Calculated properties

1. clean (1-102)-oriented α-Al2O3 surface, surface Al atom (bonded to 5 O, and to O of the adsorbate; 0.3 Å below the adsorbate-free surface's top heavy atom; one of 2 alike) beside intact adsorbed acetylacetone (enol), coverage 0.82 per nm²: r2SCAN ΔSCF on r2SCAN+rVV10 geometries (remark: at best metastable, as a reacted form is lower) Al 2p3/2 core-level shift with respect to the substrate line 0.15 eV, Al 2p3/2 BE shift from the substrate line (initial-state part only) 0.00 eV, Al 2p3/2 final-state shift vs. the substrate line 0.15 eV
2. AlN(10-10) surface with every topmost Al capped by one OH and every topmost N by one H, surface Al atom (bonded to 3 N, and to 2 F of the adsorbate; 1.6 Å below the adsorbate-free surface's top heavy atom) beside reacted WF6 (turned into F6OW (with O from the slab, on Al)), coverage 1.08 per nm²: PBEsol ΔSCF on r2SCAN+rVV10 geometries (remark: its lab check passed, but had no case like this; the surface is metastable, as it has a lower form; other products may be lower) Al 2p3/2 core-level shift with respect to the substrate line 0.88 eV